Computed values

HSE06 predicts that P substituting for N in CaCo2Si2N in I4/mmm (1 in 5) (remark: doubtful: it includes the strain energy of another functional's geometry) has a ΔE$_{sub}$ of 2.13 eV.
HSEsol predicts that the tetragonal ordered TaW$_{0.5}$Mo$_{1.5}$N$_2$(110) surface in P4mm, #99 (8.5 Å slab) has a work function φ of 3.71 eV.
PBEsol predicts that Be substituting for Ni in wolframite-type NiMoO4 in P2/c (1 in 4) (remark: not the ground state) has a ΔE$_{sub}$ of -3.57 eV.
DD-r2SCANH gives a neutral oxygen interstitial ($\mathrm{O_{i}}$) in orthorhombic CsPdRbSe$_2$ in Imm2, #44 (supercell size: 35 atoms) a computed max. energy gap near E$_F$ of 2.285 eV and a computed gap between the highest occupied and lowest unoccupied levels of 2.285 eV.
HSE06 predicts that the monoclinic dicalcium silicate(001) surface in C2/c, #15 (8.9 Å slab) has a valence band maximum below the vacuum level of 7.52 eV.
r2SCAN predicts that tetragonal Co$_2$La$_3$N$_3$Si$_2$ in I4/mmm, #139 has a cell volume per atom of 15.8 Å³/atom.
HSE06 predicts that the orthorhombic AuBa(100) surface in Pnma, #62 (16.5 Å slab) has a density of electronic states g(E) within roughly 0.2 eV on either side of the Fermi level of 0.627 states/eV per atom.
SevenNet-l3i5 (machine-learned potential) gives tetragonal La$_4$Se$_5$Y in I4/m, #87 a cell volume per atom of 27.6 Å³/atom.
HISS+SOC predicts that the orthorhombic O$_4$PdSr$_2$(010) surface in Pbam, #55 (14.6 Å slab) has a conduction band minimum below the vacuum level of 2.43 eV.
r2SCAN+rVV10 predicts that rhombohedral Ba$_4$NiO$_6$ in R$\bar{3}$c, #167 has a computed max. energy gap near E$_F$ of 1.253 eV and a computed gap between the highest occupied and lowest unoccupied levels of 1.253 eV.
evGW@r2SCAN gives monoclinic Ag$_2$Al$_2$O$_3$S in C2, #5 a computed energy band gap of 2.59 eV.
rSCAN gives scandium on the lithium site ($\mathrm{Sc_{Li}}$) in antifluorite lithium oxide (substitution level 1/32) (remark: doubtful: it includes the strain energy of another functional's geometry) a ΔE$_{sub}$ of 4.23 eV.
r2SCAN predicts that Rh substituting for P (site 1 of 5) in BeP2 in C2/c (1 in 16) has a ΔE$_{sub}$ of 1.31 eV.
r2SCAN+SOC predicts that zirconium on the titanium site ($\mathrm{Zr_{Ti}}$) (site 1 of 3) in orthorhombic Ni$_2$P$_3$Ti$_4$ in Amm2, #38 (substitution level 1/16) has a density of electronic states g(E) within roughly 0.4 eV on either side of the Fermi level of 0.536 states/eV per atom.
mBEEF gives lead on the tantalum site ($\mathrm{Pb_{Ta}}$) in hexagonal N$_3$NbTa$_2$ in P6$_3$/mmc, #194 (substitution level 1/16) (remark: doubtful: it includes the strain energy of another functional's geometry) a ΔE$_{sub}$ of 6.50 eV.
LDA gives a neutral selenium antisite on the tin site ($\mathrm{Se_{Sn}}$) (3-fold site) in rhombohedral ordered Sn$_{0.5}$Ge$_{0.5}$Se$_{0.25}$Te$_{0.75}$ in R3m, #160 (32 atoms per supercell, pure elements as reference) (remark: doubtful: it includes the strain energy of another functional's geometry) an E$_{form}$ of 1.66 eV.
vdW-DF predicts that a neutral barium vacancy defect ($\mathrm{v_{Ba}}$) in tetragonal BaCoFeP$_2$ in I$\bar{4}$m2, #119 (supercell size: 25 atoms) has a density of electronic states g(E) within roughly 0.4 eV on either side of the Fermi level of 0.437 states/eV per atom.
PBEsol predicts that a neutral scandium vacancy defect ($\mathrm{v_{Sc}}$) in monoclinic Bi$_3$O$_6$Sc in P2$_1$/c, #14 (40 atoms per supercell, pure elements as reference) has an E$_{form}$ of 10.14 eV.
PBEsol gives the cubic Ir$_3$W(111) surface in Pm$\bar{3}$m, #221 (6.7 Å slab) a density of electronic states g(E) within roughly 0.2 eV on either side of the Fermi level of 0.687 states/eV per atom.
HSE06+D3(BJ) predicts that an ultrathin sheet of monoclinic Pt$_2$S$_3$Se$_3$V in Cm, #8 (1L nanosheet) has a computed energy band gap of 1.09 eV.
r2SCAN+SOC gives the tetragonal La$_2$Pd$_2$Sn(100) surface in P4/mbm, #127 (7.8 Å slab) a work function φ of 2.62 eV.
HSE06 gives a neutral Hf interstitial in Hf3ZrO8 in P-42m (24-atom cell, from the pure elements) (remark: doubtful) an E$_{form}$ of 5.50 eV.
PBEsol predicts that the alpha-sodium monouranate(100) surface (14.2 Å slab) has a conduction band minimum below the vacuum level of 4.01 eV.
HSE06 gives Se substituting for Cl in a sheet of ZrBrCl (8.33% Se) (remark: doubtful) a conduction band minimum below the vacuum level of 3.94 eV.